Calculated properties

Q: What does r2SCAN+rVV10 give for neopentane adsorbed on bare Cu(111) (adsorbed as the whole molecule, 1.14 per square nanometre)?
A: The deformation energy of the substrate is 0.00 eV, the E_def(adsorbate) is 0.01 eV, the adsorbate-surface interaction energy E_int at the adsorbed geometry is -0.45 eV and the Ec^nl contribution to E_ads is -0.34 eV.

Q: What does PBEsol (partly with r2SCAN force constants) + T-matrix and Boltzmann transport give for zinc in an interstitial position in AlN (charge state +2, free-carrier scattering neglected, directionally averaged) (remark: the same calculation in r2SCAN missed its lab check on dopants that give free carriers; the defect's scattering is probably a little low)?
A: The lattice thermal conductivity κL (300 K, 1e17 defects/cm³) is 311 W m⁻¹ K⁻¹, the kL (300 K, defect conc. 1e18 cm⁻³) is 299 W m⁻¹ K⁻¹, the κph (T = 300 K, n_def = 1 × 10¹⁹ cm⁻³) is 238 W m⁻¹ K⁻¹, the κ_latt(300 K) at a defect concentration of 1×10²⁰ cm⁻³ is 109 W m⁻¹ K⁻¹ and the phonon heat conductivity for 1 × 10²¹ defects per cubic centimeter at 300 K is 33.6 W m⁻¹ K⁻¹.

Q: What does DFT-HSE06 give for regular Ga-O bond near the a-Al2O3/a-InGaZnO4 interface (1.1 Å into the amorphous InGaZnO4 from interface 2, total charge 0, reaction: Ga-O + H2 → Ga-H + H-O) (remark: one path at one site in one model; may include a change elsewhere in the stack; not checked against measurements)?
A: The forward activation energy is 0.57 eV, the reverse energy barrier is 0.20 eV and the energy of the final state relative to the initial state is 0.37 eV.

Task: estimate the DFT-r2SCAN result for P migration by the vacancy mechanism in wurtzite GaN (space group P63mc) (path: the lowest for long-range travel, on N's site, paired with a vacancy of N, charge +1) (remark: a doubtful electronic state; not checked against measurements).
Answer: barrier height for migration 4.37 eV

Q: What does r2SCAN ΔSCF give for B on Si's site next to Sn on Si's site in alpha-quartz SiO2 (space group P3221) (charge -1, atom: Sn with 4 O at 1.89 to 1.95 Å, part of the defect) (remark: such values missed their lab check, which had only other elements)?
A: The Sn 3d core-level binding energy shift relative to substitutional Sn on the Si site in charge state 0 is -1.18 eV, the initial-state contribution to the Sn 3d core-level shift relative to substitutional Sn on the Si site in charge state 0 is -1.12 eV and the final-state contribution to the Sn 3d core-level shift relative to Sn on the Si site in charge state 0 is -0.06 eV.

Q: What does r2SCAN-D4//ωB97X-D3(BJ) give for the removal of one bromine atom from an isolated AlFBr molecule to leave AlF (remark: not checked against measurements)?
A: The dissociation energy at 0 K is 2.59 eV.

Task: estimate the r2SCAN+rVV10 result for the reaction [C4H12NSi]H* + MoO2Cl2 → [C4H12NSi]MoO2Cl* + HCl at a full inhibitor layer of bis(dimethylamino)dimethylsilane (bound by SiMe2(NMe2)2 + 2 H* → SiC4H13N* + C2H7N; 2.0 per nm²) on amorphous WO3 slab with a surface OH density of 4.1 per nm², modeling the native oxide on tungsten (1.46 nm² periodic slab model) (remark: not checked against measurements; from a constrained structure, not a true saddle; one patch of a glass that a learned potential made; other bonds change too; the reference layer relaxed to a lower form).
Answer: ΔE‡ relative to the separated reactants 0.03 eV and Ea from the adsorbed state 0.91 eV

Q: What does optB86b-vdW on r2SCAN geometries give for Ru migration by the interstitial mechanism in MoC (space group P-6m2) (remark: not checked against measurements)?
A: The barrier to migration parallel to the (001) plane is 1.06 eV, the upper bound on the migration barrier for three-dimensional diffusion is 2.99 eV and the solution energy at the highest saddle point, relative to bulk Ru is 10.02 eV.

Task: estimate the DFT-r2SCAN result for one impact of a neutral 4 eV Xe atom on clean Pt(111) (incidence angle 45° from the surface normal, impact parameters 0.92 and 1.05 Å to two top-layer Pt atoms, slab at 0 K, at peak force on the projectile) (remark: not checked against measurements; one trajectory, not a mean).
Answer: potential energy V (zero for the slab at rest with the projectile far away) 1.95 eV

Q: What does r2SCAN+rVV10 give for wurtzite AlN with Be on 8.33% of the cation sites and Ti on 8.33% of the cation sites (stress-free, one quasi-random Al40Be4Ti4N48 cell) (remark: not checked against measurements)?
A: The unit-cell parameter a is 3.107 Å and the c-axis length is 4.929 Å.

Q: What does RPBE//rev-vdW-DF2 give for the reaction Al(CH2CHCH2)(C2H5)* → Al(CH2CHCH2)* + C2H5* on Al/Rh-terminated RhAl(110) (remark: a bond is so stretched that an adsorbate may be little more than its pieces; the path may not begin at the reactant's pose)?
A: The activation barrier relative to the adsorbed reactant is 0.90 eV.

Task: estimate the ωB97M-V/SMD//B3LYP-D4 with no outer waters and a literature proton hydration energy result for the aqueous half-reaction [VOF2(HF)2(H2O)]⁺ + e⁻ ⇌ [VF4(H2O)2] (remark: this method missed its lab check; the method's mean absolute error on like measurements is 0.49 V).
Answer: standard-state reduction potential referenced to SHE 3.04 V

Task: estimate the PBE0-D3(BJ) result for the gas-phase reaction Zr(NEtMe)(OMe)3 → Zr(NHMe)(OMe)3 + C2H4 (remark: not checked against measurements).
Answer: one-step activation enthalpy at 298 K 272.9 kJ mol⁻¹ and single-step entropy of activation, ΔS‡, at 298 K and 1 bar 14 J/(mol K)

Task: estimate the DFT-r2SCAN result for cleavage fracture on a (111) plane decorated with Pt_Al substitutional defects in Al (space group #225) (Pt coverage 3.63 atoms nm⁻² or 1 per 4 primitive 1×1 cells, no net cell charge, cleavage through a 2.30 Å interlayer gap) (remark: this method missed its lab check).
Answer: E_seg per Pt atom (bulk → relaxed cleavage surface, negative values weaken cohesion) -0.03 eV and relative change in relaxed W_sep vs. the pure crystal -0.8 %

Q: What does LAK on r2SCAN geometries give for a Zn atom (neighbours O at 1.85, 1.93, 2.06 and 2.16 Å; nearest metal In at 2.98 Å; 2.73 Å from the defect) at interstitial H (charge +1; as a hydroxyl; nearest metals Zn at 2.6 Å, Zn at 2.6 Å, Zn at 2.7 Å, In at 2.9 Å and Ga at 3.1 Å) in amorphous InGaZnO4 (cooled at 270 K/ps) (remark: such values missed their lab check; a learned potential made the glass)?
A: The ⁶⁷Zn quadrupolar coupling constant C_Q is -33.3 MHz and the asymmetry parameter η of the electric field gradient tensor is 0.71.

Q: What does r2SCAN on r2SCAN+rVV10 geometries give for an O atom (bonded to C, and to Al of the surface; one of 2 alike) of intact adsorbed CO2 on clean (110) surface of NiAl (coverage = 1.08/nm2) (remark: at best metastable, as a reacted form is lower)?
A: The initial-state Bader charge of O (no core hole) is -1.33 e, the final-state partial charge on O from Bader analysis, including the charge of the core hole is -0.83 e and the screening electrons gained by the adsorbate with the core hole (Bader count, which overstates charge transfer) is 0.64.

Q: What does r2SCAN + Landauer transport give for fcc Ir Σ5 (210)[001] symmetric tilt grain boundary with Zn segregant (substitutional at Ir site, 3.03 solute atoms/nm²) (remark: this method missed its lab check on pure metals' clean boundaries; may not be converged)?
A: The solute contribution to the specific grain boundary resistance is 0.321 fΩ m², the RA is 0.777 fΩ m², the mean electron reflectivity is 61.4 % and the Landauer–Büttiker conductance per unit area is 0.7906 ×10¹⁵ S/m².

Q: What does r2SCAN ΔSCF on r2SCAN+rVV10 geometries give for an O atom (bonded to C and Hf; one of 4 alike) of intact adsorbed Hf(OEt)4 on NH2- and NH-covered beta-phase Si3N4(0001) (6.0 and 6.0 per nm², respectively) (coverage = 0.67/nm2) (remark: its lab check passed, but had no case like this)?
A: The O 1s core-level binding energy (CLBE, from the surface's pre-adsorption vacuum level, aligned to one measured peak) is 535.18 eV.

Task: estimate the DD-RSH-CAM result for hydrogen in an interstitial position in ordered Hf0.5Zr0.5O2 (space group #4) (atomically ordered alloy) (remark: a lower state may be missing; the carriers may be the host's own; this method missed its lab check).
Answer: (+1/-1) charge transition level above the VBM 4.72 eV and (+1/-1) charge transition level below the CBM 2.02 eV

Task: estimate the DFT-r2SCAN result for a substitutional osmium dopant in diamond (C) (global-minimum configuration found for each charge state).
Answer: defect relaxation volume for q = 0 14.1 Å^3, strain derivative of the formation energy in charge state 0 under tensile biaxial strain in the (001) plane -707 meV/% and dE_f/dε (uniaxial stress ∥ [110], tensile ε > 0, q = 0) -349 meV/%

Q: What does HSE06-D3(BJ)//r2SCAN+rVV10 give for the reaction OH* + MeSO3H → O3SMe* + H2O (surface group's replacement) on hydroxylated rutile SnO2 (110) surface with terminal and bridging OH densities of 4.7 and 4.7 nm⁻² respectively (1.29 nm² simulation cell) (remark: not checked against measurements; sensitive to the slab's thickness)?
A: The transition-state energy relative to an intermediate is 0.66 eV, the ΔETS with reactants at infinite separation as reference is -0.47 eV, the ΔE‡_rev (adsorbed products) is 0.96 eV and the Ea,overall incl. desorption (largest energy increase from any state to a later one) is 0.66 eV.

Task: estimate the r2SCAN ΔSCF on r2SCAN+rVV10 geometries result for a surface O atom (bonded to Mo of the adsorbate; 3.0 Å above the adsorbate-free surface's top heavy atom) beside reacted MoF6 (split into F5MoO (with O from the slab, on Ti) and F (on Ti)) on hydroxylated anatase TiO2(001) surface (4.7 terminal OH/nm²) (coverage = 0.78/nm2) (remark: its lab check passed, but had no case like this; the real surface's full reconstruction is left out; other products may be lower).
Answer: initial-state part of BE(O 1s) − BE(substrate O 1s) 1.96 eV

Q: What does r2SCAN-D4//ωB97X-D3(BJ) give for the gas-phase dissociative ionization e⁻ + InMe2(OSiMe3) → InMe2 + OSiMe3⁺ (rearranged) + 2 e⁻ (remark: not checked against measurements)?
A: The thermochemical threshold at 0 K is 10.13 eV.

Q: What does ωB97M-V//r2SCAN+rVV10 give for the reaction Zn* + 2 F* + 2 CH3CN(g) → Zn vacancy + ZnF2(CH3CN)2(g) at a top Zn atom (originally bonded to 4 F and 1 O) on fluorinated ZnO(10-10) in the wurtzite structure, 11.9×10¹⁴ F/cm² (in-plane supercell area: 1.34 nm2) (remark: not checked against measurements; the surface is metastable, as it has a lower form)?
A: The overall reaction energy, normalized per atom removed is 1.56 eV.